Compound & Case & Functional & Remark & s-orbital spin population in the atom's PAW sphere [electrons] & p-projected spin density integrated over the atomic PAW sphere [electrons] \\
\hline
amorphous InGaZnO4 & O atom (neighbours Ga at 1.91 Å (which has 4 O), In at 2.08 Å (4 O), In at 2.16 Å (5 O), Zn at 2.25 Å (6 O); 2.68 Å from the defect) at an O vacancy (charge +1; the missing O was bonded to 2 In and 2 Ga; nearest metals In at 2.0 Å, Ga at 2.1 Å, Ga at 2.3 Å, In at 2.6 Å and Zn at 2.9 Å) & HSE06 on r2SCAN geometries & a learned potential made the glass; it may ionize in a larger cell; this form is never the stable one in HSE06 & 0.007 & 0.035 \\